DFT results

* triclinic C₇H₁₁NO₅ (P1̄, triclinic), +1% [010] uniaxial strain: RS-DDH calculated band gap 5.54 eV
* rhombohedral SnIn₆Te₁₀ (R3̄m, rhombohedral): HSEsol calculated band gap 0.00 eV
* monoclinic Hf₃Ta₂Co₂ (C2/m, monoclinic): BEEF-vdW calculated band gap 0.00 eV
* HgZn2Te3 (Cc): HSE06 calculated band gap 1.34 eV